{"compound": "Hf2CoNi", "space_group": "P4/mmm", "method": "DFT (r2SCAN)", "DOS near EF (about ±0.4 eV) [states/eV per atom]": 0.938}
{"compound": "ZrMo3S8", "space_group": "Imm2", "method": "HSE12s", "DOS near EF (about ±0.4 eV) [states/eV per atom]": 0.179}
{"compound": "Sc2NiAg", "space_group": "P4/mmm", "system": "neutral missing Sc atom, 32-atom cell", "method": "DFT (r2SCAN)", "DOS near EF (about ±0.4 eV) [states/eV per atom]": 0.680}
{"compound": "W3Mo3RuIr", "space_group": "R3", "system": "neutral missing W atom, 32-atom cell", "method": "DFT (r2SCAN)", "DOS near EF (about ±0.4 eV) [states/eV per atom]": 0.908}
{"compound": "PtNi2Al3", "space_group": "P4/mmm", "system": "Ga-for-Al substitution (14-fold site), 1 in 12", "method": "hybrid DFT (HSE06)", "DOS near EF (about ±0.4 eV) [states/eV per atom]": 0.299}
{"compound": "BaCaGa2Si2", "space_group": "P6_3/mmc", "system": "neutral missing Ca atom, 36-atom cell", "method": "DFT (r2SCAN)", "DOS near EF (about ±0.4 eV) [states/eV per atom]": 0.320}
{"compound": "Mg2RhNiSb2", "space_group": "C2/c", "system": "Bi substituting for Sb, 1 in 8", "method": "hybrid DFT (HSE06)", "DOS near EF (about ±0.4 eV) [states/eV per atom]": 0.372}
{"compound": "Sr3AlO", "space_group": "Pm-3m", "system": "neutral H interstitial, 40-atom cell", "method": "LDA (VWN)", "DOS near EF (about ±0.4 eV) [states/eV per atom]": 0.629}
{"compound": "C15 TiCo2", "space_group": "Fd-3m", "system": "Cr substituting for Co, 6.25% Cr", "method": "DFT (PBEsol)", "DOS near EF (about ±0.4 eV) [states/eV per atom]": 1.355}
{"compound": "HfTiTe4", "space_group": "Imma", "system": "Nb-for-Hf substitution, 1 in 4", "method": "DFT (r2SCAN)", "DOS near EF (about ±0.4 eV) [states/eV per atom]": 0.459}
{"compound": "CaNi4Ga8", "space_group": "C2/m", "system": "Al-for-Ni substitution, 1 in 8", "method": "BEEF-vdW", "DOS near EF (about ±0.4 eV) [states/eV per atom]": 0.338}
{"compound": "Zr4N", "space_group": "Pm-3m", "method": "vdW-DF3-opt2", "DOS near EF (about ±0.4 eV) [states/eV per atom]": 0.854}
{"compound": "IrRu4Ni3", "space_group": "P2/m", "method": "r²SCAN+rVV10", "DOS near EF (about ±0.4 eV) [states/eV per atom]": 1.230}
{"compound": "Sr6RhGa2", "space_group": "P31m", "system": "neutral missing Sr atom (12-fold site), 27-atom cell", "method": "hybrid DFT (HSE06)", "DOS near EF (about ±0.4 eV) [states/eV per atom]": 0.540}
{"compound": "Sr3CoZnO6", "space_group": "R-3c", "system": "Ga-for-Zn substitution, 1 in 4", "method": "DFT (r2SCAN)", "DOS near EF (about ±0.4 eV) [states/eV per atom]": 0.266, "near-EF spin polarization [%]": -91.61, "net magnetic moment of the simulation cell (spin only) [μ_B]": 3, "largest local magnetic moment (spin contribution) [μ_B]": 0.683}
{"compound": "Ir2CuZn5", "space_group": "I4/mmm", "method": "DFT (r2SCAN)", "remark": "doubtful", "DOS near EF (about ±0.4 eV) [states/eV per atom]": 0.325}